- β-Si3N4, Tc atom occupying a Si lattice site, total spin moment of 1 μB in the -2 charge state and 0 μB in the -3 charge state, with a metastable structure in the -2 charge state: HISS (remark: one charge is never the lowest (negative U); such barriers missed their lab check, and real ones can be far lower) classical e⁻ capture barrier (CCD curve crossing, q_initial = -2) 1.45 eV, non-radiative electron-capture barrier by Marcus theory, starting from charge state -2 1.22 eV
- amorphous In-Ga-Zn oxide (In:Ga:Zn = 1:4:1), O atom (bonded to 1 Ga and 2 Zn; 2.83 Å from the defect) at interstitial H (charge -1; as a hydroxyl; nearest metals Zn at 2.4 Å, Ga at 2.5 Å, Zn at 2.6 Å, Ga at 2.6 Å and In at 3.1 Å): LAK on r2SCAN geometries (remark: such values missed their lab check; a learned potential made the glass; metals trap two of the electrons, and in HSE06 such forms are almost never as stable as charge +1; includes a lasting rearrangement of the glass; the sign means little, as η is near 1) ¹⁷O NMR quadrupolar coupling parameter C_Q -4.53 MHz
- monoclinic HfO2 [P21/c], Sr on Hf's site next to interstitial Li, charge 0, spin 1/2, about C1 symmetry, nucleus: Hf with 7 O at 2.02 to 2.70 Å and 1 Li at 2.57 Å, 2.7 Å from the atom with the most spin: DD-PBE0 on HSE06 geometries (remark: this charge is never the stable one; the isotropic part lacks core polarization) isotropic hyperfine coupling constant of ¹⁷⁷Hf -15.3 MHz, ¹⁷⁷Hf dipolar HFC A_dip (A∥ = A_iso + 2A_dip) -0.39 MHz
- α-Al2O3 [R-3c], interstitial Ta, charge -1, spin 1, about C1 symmetry, nucleus: Al with 4 O at 1.81 to 1.91 Å, 2.34 Å from the atom with the most spin: r2SCAN on HSE06 geometries (remark: this charge is never the stable one; the ground state is unsure; the isotropic part lacks core polarization) isotropic component of the aluminum-27 hyperfine interaction -31.0 MHz, ²⁷Al dipolar hyperfine coupling b (A_∥ = a_iso + 2b) -1.20 MHz
- gaseous Ir(CO)(PMe3), name: carbonyl(trimethylphosphine)iridium: ωB97M-V//ωB97X-D3(BJ) (remark: not checked against measurements; unsure, as CCSD(T) disagrees; includes a large, rough spin-orbit shift) vertical electron affinity 0.12 eV, adiabatic electron affinity E_ea 0.58 eV
- α-cristobalite SiO2(101) with 4.9 single silanols per nm², C atom (in CH3O3Zn; bonded to 3 H and O) of the adsorbed product of the step O-ZnMe* + O3 → O-Zn(OOOMe)* (earlier: ZnMe2 binds at O-H and loses Me as CH4), coverage 0.61 per nm²: PBEsol ΔSCF on r2SCAN+rVV10 geometries (remark: not checked against measurements; the product may have lower forms) core-level C 1s binding-energy shift (relative to C bonded to 3 H and Zn in gaseous ZnMe2) 2.71 eV
- a single Pd adatom on monolayer h-BN: HSE06+D3(BJ)//r2SCAN+rVV10 (remark: the same calculation in r2SCAN+rVV10 missed its lab check on metal adatoms) adsorption energy relative to the free atom (negative = bound) -0.973 eV
- a-ZnSnO3, reaction Zn-O + NH3 → Zn-NH2 + H-O of one molecule with one Zn-O bond, for one 2.1 Å bond taken as typical, with O (coordinated to 3 Zn and 1 Sn, at 89°, 107° and 148° to the bond) displaced from the attacked Zn (6-fold coordinated by O): PBE0-D3(BJ) on r2SCAN+rVV10 geometries (remark: the same calculation in r2SCAN+rVV10 missed its lab check on reaction energies; a learned potential made the glass; other bonds change too; the search is unsure in glasses with a metal; the energy may include a settling of the glass) reaction energy ΔE referenced to the isolated molecule and the bare glass, negative if favorable 1.31 eV
- the reaction cyclo[C(CHCH2)CH(O)CHCHCH]* → cyclo[C(CHCH)CH(O)CHCHCH]* + H* on Rh(100): RPBE//rev-vdW-DF2 E_a from the adsorbed reactant 0.71 eV
- zincite (ZnO), Mg interstitial, charge +2, defect conc. 1E20 cm-3, w/o free-carrier scattering: r2SCAN + T-matrix and Boltzmann transport (remark: this method missed its lab check on dopants that give free carriers; the defect's scattering is probably a little low; the longest shear waves are probably too slow; rough, as an atom is too loosely held to be harmonic) ⟨τ_ph-def⁻¹⟩ at 0.5 THz 4.9 ns⁻¹, ⟨τ_ph-def⁻¹⟩ at 1 THz 3.4 ns⁻¹
- GaN(0001) with 0.75 ML F (relative to top-layer Ga) and 7.6 HF nm⁻² adsorbed, surface unit cell of 1.05 nm²: r2SCAN+rVV10 (remark: a rebuilt layer, which a real surface needn't reach; the polar slab has an unscreened field) valence band edge of the top half of the slab, referenced to the vacuum level -7.89 eV, conduction band edge of the slab's upper half on the absolute (vacuum) scale -4.56 eV
- adsorbate-free AlN(10-10), ordered monolayer of the phosphonic acid C11H23O3P (R-PO(OH)2 → RPO3H* + H*, R = undec-10-enyl, H* on a surface anion), areal density 4.32 nm⁻², 2-molecule supercell: rev-vdW-DF2 (remark: this kind of calculation missed its lab check; such changes were mostly too negative; protons moved, so the layer isn't quite the equation's product; the molecules pull a cation off the surface, and may etch it) work function shift ΔΦ on coating (vacuum-level step, excluding band bending) -0.99 eV
- Ta2N [P-31m], interstitial B, another low site, B next to 6 Ta and 1 N, host N displaced off the lattice sites, 2.09 Å from the nearest ideal Ta site: r²SCAN lowest of the three local vibrational mode energies of B (host atoms fixed) 90 meV, intermediate ħω of the three localized B modes in a rigid host lattice 90 meV, highest vibrational mode energy ħω of B (host atoms fixed) 93 meV
- pristine (-111) facet of m-ZrO2, C atom (in C4H10N; bonded to 2 H, N and C; one of 2 alike) of reacted Ta(NtBu)(NEt2)3 (split into C12H29N3Ta (on O and Zr) and C4H10N (on Zr)), coverage = 0.56/nm2: PBEsol ΔSCF on r2SCAN+rVV10 geometries (remark: not checked against measurements; other products may be lower) core-level C 1s binding-energy shift (relative to C bonded to 2 H, N and C in gaseous Ta(NtBu)(NEt2)3, a mean over 6 such atoms) -0.66 eV
- polar Pca2₁ ZrO2 containing Y on 12.5% of cation sites together with compensating O-site vacancies on 3.12% of O sites, epitaxially strained to the (001) plane of the polar phase at -2% biaxial strain, in its own lowest-energy orientation, single Zr28Y4O62 SQS: GGA-PBEsol (remark: not checked against measurements) shortest axis of the pseudocubic unit cell 4.988 Å, intermediate pseudo-cubic cell parameter 5.163 Å, longest edge of the pseudocubic cell 5.307 Å
- otherwise H-covered Si(001)-2×1, band of the rock of SiH2 bonded to Cl and Si (mixed with the motion of the slab's own bonds; one mode per cell) at the reacting site after the step SiH2Cl2(g) → SiH2Cl* + Cl* (at the two atoms of one dimer (bare Si and bare Si)), 2.4 nm² cell: r2SCAN+rVV10 (remark: not checked against measurements; the product may have lower forms) integrated IR absorption intensity per cell, polarised along the surface normal 0.6 km/mol
- added hydrogen atom in amorphous Ta75Si25, mean across simulation boxes, uncorrected for zero-point motion: RPBE on rescaled r2SCAN geometries (remark: the same calculation in r2SCAN missed its lab check on diffusion barriers; for H in metallic glasses such barriers are mostly above the measured ones; a learned potential made the glass) overall activation barrier per atom for permeation from H2 in the gas phase 0.26 eV, activation energy for diffusion 0.55 eV
- the reaction ScCp2Cl* → Sc(cyclo[CCHCHCHCH])CpCl* + H* on Al/Sc-terminated Al3Sc(111) precovered with 10.3 Sc per nm², 2.03 nm² cell: optB88-vdW//rev-vdW-DF2 (remark: the same calculation in rev-vdW-DF2 missed its lab check on clean surfaces' barriers; the program warned about an electronic state; an adsorbed state may be short-lived; it may split as it lands; the surface itself rearranges) E_a from the adsorbed reactant 0.17 eV
- GaAlAs2 (P-4m2) at a substitutional Be doping level of 1.4×10²¹/cm³ (12.5% of Al positions), ordered alloy, periodically repeated neutral dopants, lattice constants fixed at the undoped r2SCAN values, no SOC: HSE06 on r2SCAN geometries (remark: not checked against measurements) depth of E_F below the valence-band edge for rigid undoped-host bands with the same hole count 0.292 eV, rigid-band DOS at E_F of the host at the same p-type carrier concentration 7.4e+21 per eV per cm³
- the aqueous oxidation of the Ge-Ge bond of Ge(GeH3)2(OH)-GeH3 (a cluster model of germanium) by H2SO5, 3 further explicit waters, etchant at 1 mol/L, its parts already together, one-step oxidation: LC-ωPBE-D3(BJ)/SMD//B3LYP-D4 (remark: this method missed its lab check) Gibbs free energy of the reactant complex relative to the separated reactants at 25 °C 1.8 kJ/mol, TS free energy vs. isolated reactants (2 new Ge-O bonds, Ge-Ge and O-O cleaved, H transfer) at 25 °C 129.1 kJ/mol, Gibbs free energy of the product complex relative to the separated reactants at 25 °C -384.2 kJ/mol
- amorphous InGaZnO4, Ga atom (bonded to 5 O; 3.59 Å from the defect) at an O vacancy holding one H (charge -1; as H on metal; the missing O was bonded to 1 In, 1 Ga and 1 Zn; nearest metals Ga at 1.7 Å, Zn at 1.7 Å, In at 2.4 Å, Ga at 2.6 Å and In at 2.9 Å): r²SCAN (remark: not checked against measurements; a learned potential made the glass; it may ionize in a larger cell; metals trap two of the electrons, and in HSE06 such forms are almost never as stable as charge +1; without the cell's charged background, about 0.2 eV higher per unit of positive charge; with the core hole its sign may differ) initial-state contribution to the Ga 1s binding energy shift from the average over Ga atoms in the defect-free film -0.17 eV, initial-state gallium 1s core-electron binding energy minus that of the same atom without the defect -0.08 eV
- reaction Ru(chd)(CO)3* → Ru(cyclo[CH2CHCHCHCHCH])(CO)3* + H* on Al-terminated RuAl(100) precovered with 4.3 C2H5 per nm², 1.61 nm² cell, chd: 1,3-cyclohexadiene: rev-vdW-DF2 (remark: this method missed its lab check on clean surfaces' barriers; the barrier may be too high, as the path starts above the reactants' lowest state; no saddle was found on the path) energy of the highest point on the proposed path relative to the adsorbed reactant 2.13 eV, maximum energy along the proposed reaction path, relative to the gas-phase reactant 1.47 eV
- cubic GaAs, complex formed by a Te atom occupying an As lattice site and a Be atom occupying a Ga lattice site, charge-state-specific ground-state geometry: HSE ΔE^f (q = 0, hydrostatic, ΔV/V_0 = -1.5%) -8 meV, ΔE^f (q = 0, hydrostatic, ΔV/V_0 = +1.5%) 6 meV, change in defect formation energy at -2% biaxial strain in the (001) plane, most favorable orientation, charge state 0 -15 meV, change in defect formation energy at +2% biaxial strain in the (001) plane, most favorable orientation, charge state 0 7 meV, ΔE_form (-1% strain, uniaxial stress ∥ [110], q = 0, most stable orientation) -5 meV, ΔE_form (+1% strain, uniaxial stress ∥ [110], q = 0, most stable orientation) 1 meV
- reaction AlH3(N(CH3)3)* → AlH3* + N(CH3)3* on Al-terminated θ-CuAl2(001) precovered with 2.2 hfac per nm², 1.83 nm² cell, hfac: hexafluoroacetylacetonate: rev-vdW-DF2 (remark: this method missed its lab check on clean surfaces' barriers; the layer has a lower arrangement that the search missed; the surface itself rearranges; counts from the reactant's rearranged layer; the search may have missed a lower arrangement of the layer; no saddle, and the path may rise further) maximum energy along the proposed reaction path, relative to the gas-phase reactant -1.08 eV